bare monoclinic HfO2(-111), ordered monolayer of the amine C12H27N (R-NH2 → RNH2*, R = dodecyl), 2.29 molecules per nm², 1 per cell by BEEF-vdW on rev-vdW-DF2 geometries (remark: not checked against measurements) => reaction energy per molecule (from the uncoated surface and the gas, negative if favourable) -1.82 eV
amorphous Ga-Zn oxide (Ga:Zn = 1:5), O atom (neighbours Ga at 1.90 Å (which has 3 O), Zn at 2.00 Å (4 O), Zn at 2.00 Å (4 O), Zn at 2.03 Å (4 O); 2.86 Å from the defect) at an O vacancy holding one H (charge -1; as H on metal; the missing O was bonded to 1 Ga and 2 Zn; nearest metals Zn at 1.8 Å, Zn at 2.1 Å, Zn at 2.7 Å, Zn at 2.7 Å and Ga at 2.9 Å) by r2SCAN (remark: such values missed their lab check; a learned potential made the glass; metals trap two of the electrons, and in HSE06 such forms are almost never as stable as charge +1) => quadrupole coupling C_Q of ¹⁷O -2.85 MHz, field-gradient asymmetry η 0.55